First-principles data

The reaction [C6H6N]* + TiBr4 → Br* + [C6H6N]TiBr3 at a full inhibitor layer of aniline (bound by aniline → C6H6N* + ½ H2; 5.4 per nm²) on clean Cu(111) (surface cell area 1.48 nm², p = 10 Pa) was studied in transition-state theory on r2SCAN+rVV10 (remark: not checked against measurements; a lower path may exist; from a constrained structure, not a true saddle; with estimated vibrations), where its log10 of the attempt frequency for reaction from the adsorbed state in s⁻¹ at 400 °C equals 12.7 and its log k (base 10, k in s⁻¹) for the surface reaction from the adsorbed state at 400 °C equals -32.8.
Within transition-state theory on r2SCAN+rVV10, the reaction Hf(NMe2)4 → Hf(NMe2)3* + NMe2* (Hf(NMe2)4 = tetrakis(dimethylamido)hafnium) at a full inhibitor layer of aniline (bound by aniline → C6H6N* + ½ H2; 3.3 per nm²) on bare Ru(10-10) (0.92 nm² cell, gas at 10 Pa) (remark: not checked against measurements; crowded by its periodic images; r2SCAN+rVV10's magnetism here may be an artefact; the inhibitors move aside, over an unknown barrier; with estimated vibrations) is found to have a log10 of the attempt frequency for reaction from the adsorbed state in s⁻¹ at 250 °C of 8.4 and a log k (base 10, k in s⁻¹) for the surface reaction from the adsorbed state at 250 °C of -17.7.